HSE06 predicts that the (110) surface of Y3Zn2Al3 [Cmcm] (8.1 Å film) has a computed electronic band gap of 0.0 eV.